Calculated properties

Formula; Symmetry; System; Functional; Result
Pd(100) homoepitaxy under −2% strain at 358 K and a deposition rate of 0.001 ML/s; -; -; PBE barriers and bonds in kinetic Monte Carlo; "log₁₀ of the surface density of islands in 1/cm² 12.23; exposed seed area fraction after 1 ML of deposition 13.6 %"
OsPaSi3; #107; -; r²SCAN; V/N 17 Å³ per atom
BaGe; Cmcm; (010) surface; GGA-PBE; surface energy 0.2 J/m²
Be3Cr; #221; -; GGA-PBE; net magnetic moment μ 0.0 μB per atom
SrBe3O4; P-62c; -; GW (G0W0@r2SCAN); computed band gap E_g 6.8 eV
InPbI3; #63; point defect Te_I; r²SCAN; "acceptor emission bandwidth at RT 0.48 eV; Huang-Rhys factor of the defect 74.9"
1.9 µm thick silicon (doping level 2E14/cm³) containing tellurium impurities; -; -; VASP (PBE, full mesh); log₁₀ of the current density under dark conditions -16.7 A/cm²
SnCd2S4; #121; -; HSE06+D3; net magnetic moment μ 0.0 μB per atom